| formula | symmetry | functional | result |
|---|---|---|---|
| orthorhombic lithium aluminum tantalum oxide (LiAl₂TaO₆) | Pnnm | DD-r²SCANH | calculated minimum direct band gap 6.859 eV |
| LiTaSe2 | P-6m2 | DFT (PBEsol) | calculated electronic band gap 0.53 eV |
| tetragonal CuMgZnAlTe₄ | I4̄ | r²SCAN+D4 | ⟨ε∞⟩ 7.286; zero-frequency electronic refractive index (directional average) 2.699 |
| tetragonal intermetallic NbW₃ | P4/mmm | PET-MAD-S 1.6 (machine-learned potential) | second-order elastic constant C44 101.3 GPa; Poisson's ratio from the Hill-averaged bulk and shear moduli 0.281; polycrystalline longitudinal sound velocity 4.555 km/s; vt (polycrystal) 2.512 km/s; θD from elastic constants 327.8 K |